Computed values

Q: What does r2SCAN+rVV10//rev-vdW-DF2 give for the surface reaction cyclo[CCCHCH(O)CHCH](ads) → cyclo[CCCHCCH(O)CH](ads) + H(ads) on Ir(100) (remark: not checked against measurements)?
A: The reaction energy with each species adsorbed separately is 0.93 eV.

Q: What does rev-vdW-DF2 give for the dissociation of adsorbed Pt(CH3C(O)CHC(CH2)O)(acac) into Pt(acac)* and CH3C(O)CHC(CH2)O* on Pt(111) (acac: acetylacetonate) (remark: this method puts whole depositions too far uphill)?
A: The reaction energy with each species adsorbed separately is 0.57 eV.

Q: What does RPBE//rev-vdW-DF2 give for CoCl2* → CoCl* + Cl* on the Si-terminated CoSi2(111) surface with 5.4 CH3/nm² preadsorbed (1.12 nm² surface supercell) (remark: this method puts whole depositions too far uphill; the surface itself rearranges; the layer rearranges into a lower form than its reference)?
A: The reaction energy with each species adsorbed separately is -0.43 eV.

Task: estimate the rev-vdW-DF2 result for the reaction AlH2(acac)* → AlH(acac)* + H* on Al/Ru-terminated RuAl(110) (acac: acetylacetonate) (remark: this method puts whole depositions too far uphill).
Answer: reaction energy with each species adsorbed separately 0.08 eV

Task: estimate the RPBE//rev-vdW-DF2 result for the reaction Al(N(CH3)2)Cl* → Al(N(CH3)2)* + Cl* on Al/Cu-terminated θ-CuAl2(101) (remark: this method puts whole depositions too far uphill).
Answer: reaction energy with each species adsorbed separately 0.27 eV

Task: estimate the rev-vdW-DF2 result for the reaction H2* → 2 H* on Si-terminated IrSi(011) (axes b < a < c) precovered with 12.7 H per nm² (1.57 nm² surface supercell) (remark: not checked against measurements).
Answer: reaction energy with each species adsorbed separately -0.46 eV

Task: estimate the RPBE//rev-vdW-DF2 result for the reaction Ni(Me-amd)* + H* → Ni* + HMe-amd* on Al-terminated NiAl(100) (HMe-amd: N,N'-dimethylacetamidine, Me-amd: N,N'-dimethylacetamidinate) (remark: this method puts whole depositions too far uphill).
Answer: reaction energy with each species adsorbed separately -0.10 eV

Task: estimate the rev-vdW-DF2 result for the reaction AlH(N(CH3)3)* → AlH* + N(CH3)3* on Al-terminated D023-ZrAl3(110) (remark: this method puts whole depositions too far uphill).
Answer: reaction energy with each species adsorbed separately -0.08 eV

Task: estimate the RPBE//r2SCAN+rVV10 result for the etch step *ZrBr + HBr(g) → *ZrBr-Br + H (on 1 O), where Br is shared with Zr (HBr splitting its H-Br bond; once the site has reacted with 1 HBr) on bare (-111) surface of monoclinic ZrO2 (surface unit cell of 1.33 nm²) (remark: not checked against measurements; other bonds change too; the product isn't quite the equation's).
Answer: energy of reaction, separated reactants to product -0.40 eV

Q: What does r2SCAN+rVV10 give for the reaction Ca-O + HF → Ca-F + H-O of one molecule with one Ca-O bond in glassy CaMgSi2O6 (minimum over the sampled bonds of this type) (remark: this method missed its lab check on reaction energies; a learned potential made the glass; the search is unsure in glasses with a metal)?
A: The E(product) − E(empty glass) − E(free molecule) is -1.90 eV.

Task: estimate the r2SCAN+rVV10//rev-vdW-DF2 result for the SiHCl2–H bond-breaking step SiH2Cl2* → SiHCl2* + H* on Si-terminated t-WSi2(112) with 4.8 CH3 nm⁻² preadsorbed (1.24 nm² surface supercell) (remark: not checked against measurements; the surface itself rearranges; the layer rearranges into a higher form than its reference, and a lower one may exist).
Answer: reaction energy with each species adsorbed separately -0.39 eV

Task: estimate the optB88-vdW//rev-vdW-DF2 result for the decomposition of surface-bound CH3OH to surface-bound CH3O and H on Ru(10-15) with 8.9 coadsorbed O atoms per nm² (1.35 nm² surface supercell) (remark: not checked against measurements; the layer rearranges into a higher form than its reference, and a lower one may exist; the search may have missed a lower arrangement of the layer).
Answer: reaction energy with each species adsorbed separately 0.37 eV